Computed values

1. ScGa2MoO6 (scandium gallium molybdenum oxide) [C2/c]: r²SCAN+U modulus of rigidity (G) 66.4 GPa, elastic modulus (E) 176 GPa, Poisson ratio 0.33, mass per unit volume 5.27 g/cm³, K 169 GPa, universal anisotropy index A^U 0.21
2. TlHoGeBr6 [P312]: r²SCAN+rVV10 shifted to the HSE06 gap (remark: 4f levels left out) direct-transition absorption onset at α = 1 × 10⁴ cm⁻¹ 4.19 eV, calculated absorption edge offset above E_g 0.24 eV, direct-transition absorption onset at α = 10 × 10⁴ cm⁻¹ 4.21 eV, direct-transition absorption coefficient α(589 nm) 0.00 per μm, limiting efficiency of a 0.5-micrometre-thick solar cell based on the direct absorption spectrum 0.0 %
3. L21 SmAu2In: r²SCAN real dielectric function ε_1(633 nm) -17, imaginary part of the dielectric function at 633 nm 11
4. K2UW3O12 (potassium uranium tungsten oxide) [R-3m]: r²SCAN+U site-resolved magnetic moment (U) 1.13 Bohr magnetons, site-resolved magnetic moment (W) 0.15 Bohr magnetons
5. LuTiO3 (lutetium titanium oxide) [Cc]: r²SCAN+U C11 254 GPa, C12 103 GPa, C13 129 GPa, C22 243 GPa, C23 127 GPa, C33 307 GPa
6. Sr2Pd6GeBi [C2/m]: r²SCAN plasma energy ħω_p 2.99 eV, root-mean-square Fermi velocity 4.43 ×10⁵ m/s, λ × ρ_0 26.2 ×10⁻¹⁶ Ω m², smallest principal plasma frequency 2.35 eV, largest principal value of ω_p 3.33 eV, product of bulk resistivity and mean free path (ρ_0λ) along the optimal axis 20.6 ×10⁻¹⁶ Ω m²
7. LaNiRh intermetallic [Imma]: r²SCAN CIE L* 78, color coordinate a* 4, b* (CIELAB color) 1, C* (CIELAB color) 4
8. CsRbInCl3 [C2/m]: r²SCAN + SOC valence-band spin splitting Δ_v 0.00 meV, k-linear spin-splitting coefficient of the valence band 0.00 eV Å, magnitude of the conduction-band spin splitting 0.00 meV, linear spin-splitting coefficient of the conduction band 0.00 eV Å